Calculated properties

With one-shot HSE06 on r²SCAN+rVV10 orbitals and geometries, we obtain for a free-standing (100) slab of polar orthorhombic (Pca21) ZrO2 with 6 cation layers (clean 1×2 slab, polar direction c, 1 V_O and 2 substitutional Al on Zr sites per 51 Å² cell, dopants in cation layer 2 (surface = 1)) (remark: not checked against measurements; the doped film is only metastable) an E_sol(Al) w.r.t. α-Al₂O₃ and monoclinic ZrO2 of 0.724 eV per Al.
Calculations on a slab model of the monoclinic HfO2 (001) surface (P21/c, free-standing, 6 cation layers) (2×1 cell, bare, doped with 2 Al for Hf and 1 O vacancy per 53 Å² cell, dopants in the middle layers) with PBEsol on r²SCAN+rVV10 geometries (remark: not checked against measurements) yield an E_sol(Al) w.r.t. α-Al₂O₃ and monoclinic HfO2 of 1.303 eV per Al and a magnitude of the dopant-induced change in the vacuum potential step across the slab of 0.20 eV.